First-principles data

the reaction Sc(cyclo[C(CH2)CHCHCHCH])* → Sc* + cyclo[C(CH2)CHCHCHCH]* on Al/Sc-terminated Al3Sc(111) precovered with 12.1 N per nm² (lateral cell area: 1.16 nm²) was studied in rev-vdW-DF2 (remark: this method missed its lab check on clean surfaces' barriers; the surface itself rearranges; the layer rearranges into a lower form than its reference; the layer has a lower arrangement that the search missed; counts from the reactant's rearranged layer; the top may be too high, as its layer is in a higher form than the reactant's; may include a further rebuilding of the surface), where its activation barrier from the adsorbed reactant equals 2.71 eV. Within HSE06 ΔSCF on r²SCAN+rVV10 geometries, an O atom (in Cl2HHfO; bonded to H and Hf; accepting an H bond from O) of the adsorbed product of the step O-HfCl3* + H2O → O-HfCl2(OH)* + HCl (earlier: HfCl4 binds at O-H and loses Cl as HCl) on surface-hydroxylated (0001) α-Al2O3 (areal density of bridging OH = 15.3 nm⁻²) (surface concentration Γ = 0.73 nm⁻²) (remark: not checked against measurements; the product may have lower forms) is found to have a core-level O 1s binding-energy shift (relative to O bonded to 2 H in gaseous H2O) of -4.15 eV.